First-principles data

orthorhombic Rb$_3$MoN$_3$ in Cmcm, #63 was studied in r2SCAN, where its m$_h$* along c equals 4.3 m_e, its effective mass of holes in the b direction equals 6.7 m_e and its hole effective mass along the a axis equals 12 m_e.
monoclinic MnNbVO$_6$ in Cm, #8 was studied in r²SCAN+U, where its hole effective mass along the a axis equals 1.4 m_e and its effective mass of holes in the b direction equals 10 m_e.
Within r²SCAN+rVV10, Cs2PbAt2Cl2 in I4/mmm is found to have a m* of holes parallel to the (001) plane of 0.58 m_e.
tetragonal NaMg$_2$InSe$_4$ in I-42m, #121 was studied in r²SCAN+rVV10, where its m* of holes parallel to the (001) plane equals 2.0 m_e and its m$_h$* along c equals 1.5 m_e.
Within r²SCAN+rVV10, monoclinic As$_4$Se$_2$S$_3$ in C2/c, #15 is found to have an effective mass of holes in the [10−1] direction of 0.33 m_e, an effective mass of holes in a direction inclined at 8° to [101] of 1.1 m_e and an effective mass of holes in the b direction of 5.4 m_e.
trigonal SrAg$_2$Se$_2$ in P-3m1, #164 was studied in r²SCAN+rVV10, where its m* of holes parallel to the (001) plane equals 0.70 m_e and its m$_h$* along c equals 0.96 m_e.
Within r2SCAN, AuPO4 in C2/c is found to have a m* of holes at 36° from the c-axis of 1.3 m_e, a m$_h$ at 36° to the (100) plane normal of 3.3 m_e and an effective mass of holes in the b direction of 16 m_e.
rhombohedral platinum disulfide in R-3m, #166 was studied in r²SCAN+rVV10, where its m* of holes parallel to the (001) plane equals 1.0 m_e and its m$_h$* along c equals 2.1 m_e.
Within r2SCAN, orthorhombic Na$_3$NbOF$_6$ in P2$_1$2$_1$2$_1$, #19 is found to have a hole effective mass along the a axis of 12 m_e.
Within r²SCAN+rVV10, Rb3Ac3NpS8 in R-3m is found to have a m* of holes parallel to the (001) plane of 1.5 m_e and a m$_h$* along c of 13 m_e.
cotunnite-type manganese(II) fluoride was studied in r²SCAN+U, where its hole effective mass along the a axis equals 6.8 m_e and its effective mass of holes in the b direction equals 12 m_e.
Within r2SCAN, rhombohedral Rb$_2$Mg$_3$CdF$_{12}$ in R-3m, #166 is found to have a m* of holes parallel to the (001) plane of 4.2 m_e.
monoclinic K$_2$SrPuO$_4$ in P2/m, #10 was studied in r2SCAN, where its effective mass of holes in a direction inclined at 10° to [10−1] equals 9.4 m_e, its effective mass of holes in the b direction equals 46 m_e and its effective mass of holes in a direction inclined at 8° to [101] equals 47 m_e.
Within r²SCAN+U, monoclinic MgCr$_3$O$_9$ in Cc, #9 is found to have an effective mass of holes at 8° to the ab-plane normal of 38 m_e.
monoclinic K$_2$Lu(CO$_3$)(PO$_4$) in P2$_1$/m, #11 was studied in r2SCAN, where its effective mass of holes in a direction inclined at 2° to [10−1] equals 28 m_e, its effective mass of holes in the b direction equals 43 m_e and its hole eff. mass (28° from a) equals 44 m_e.
orthorhombic Cs$_3$RuO$_3$ in Cmcm, #63 was studied in r²SCAN+rVV10, where its effective mass of holes in the b direction equals 20 m_e and its m$_h$* along c equals 23 m_e.
tetragonal LiBa$_4$CuO$_4$(CO$_3$)$_2$ in I-42m, #121 was studied in r2SCAN, where its m* of holes parallel to the (001) plane equals 1.4 m_e.
Within r²SCAN+U, CrS2IO8 in C2/m is found to have an effective mass of holes in the b direction of 2.0 m_e and a hole effective mass along the a axis of 11 m_e.
Within r²SCAN+rVV10, monoclinic KGaTe$_2$ in C2/c, #15 is found to have a hole effective mass along the a axis of 0.95 m_e and an effective mass of holes in the b direction of 0.95 m_e.
Gd5As2O10I in C2/m was studied in r2SCAN, where its hole eff. mass (5° from a) equals 7.7 m_e, its effective mass of holes in the b direction equals 8.5 m_e and its effective mass of holes at 5° to the ab-plane normal equals 15 m_e.
rhombohedral Sr$_6$CdSn(BO$_3$)$_6$ in R-3, #148 was studied in r2SCAN, where its m* of holes parallel to the (001) plane equals 9.6 m_e and its m$_h$* along c equals 14 m_e.
Within r2SCAN, monoclinic SrGa$_2$As$_2$ in P2/m, #10 is found to have a hole eff. mass (6° from a) of 0.18 m_e, an effective mass of holes in the b direction of 0.65 m_e and an effective mass of holes at 6° to the ab-plane normal of 1.8 m_e.
Ce5Nb2O12 in C2/m was studied in r²SCAN+U, where its effective mass of holes in the b direction equals 39 m_e.
trigonal KTbMgBr$_6$ in P-31c, #163 was studied in r²SCAN+rVV10, where its m* of holes parallel to the (001) plane equals 8.8 m_e and its m$_h$* along c equals 2.2 m_e.
TcCl4 in Pbca was studied in r²SCAN+rVV10, where its m$_h$* along c equals 28 m_e and its effective mass of holes in the b direction equals 35 m_e.
Within r²SCAN+rVV10, rhombohedral Rb$_3$CeSm$_3$Se$_8$ in R-3m, #166 is found to have a m* of holes parallel to the (001) plane of 0.75 m_e and a m$_h$* along c of 7.8 m_e.
rhombohedral Li$_2$MgSnCl$_6$ in R3, #146 was studied in r2SCAN, where its m* of holes parallel to the (001) plane equals 5.3 m_e and its m$_h$* along c equals 5.1 m_e.
Within r2SCAN, monoclinic Na$_3$Zn$_2$AuO$_6$ in C2/m, #12 is found to have a m$_h$ at 11° to the (100) plane normal of 1.9 m_e, a m* of holes at 11° from the c-axis of 3.4 m_e and an effective mass of holes in the b direction of 3.7 m_e.
Within r2SCAN, rhombohedral Ca$_3$La$_4$O$_9$ in R3, #146 is found to have a m* of holes parallel to the (001) plane of 3.2 m_e and a m$_h$* along c of 6.1 m_e.
monoclinic Sr$_4$Se$_3$S in P2/c, #13 was studied in r²SCAN+rVV10, where its hole eff. mass (16° from a) equals 0.86 m_e, its effective mass of holes at 16° to the ab-plane normal equals 0.88 m_e and its effective mass of holes in the b direction equals 0.89 m_e.
Within r2SCAN, Al16Si2B6O37 in C2/m is found to have an effective mass of holes in the b direction of 4.3 m_e.
monoclinic RbLiCoBr$_4$ in P2$_1$/m, #11 was studied in r²SCAN+U+rVV10, where its effective mass of holes in the b direction equals 0.61 m_e, its hole eff. mass (4° from a) equals 4.3 m_e and its effective mass of holes at 4° to the ab-plane normal equals 20 m_e.